Computed values

At the PBE0-D3(BJ) level, gaseous Ag(guan) (guan: N,N'-diisopropyl-2-dimethylamidoguanidinato) shows a minimum Ag-N distance from the central atom to a ligand of 2.247 Å, a longest Ag–N distance from central atom to ligand of 2.255 Å, an IAO atomic charge at the Ag centre of 0.62 e and a QTAIM atomic charge q(Ag) at the central atom of 0.54 e.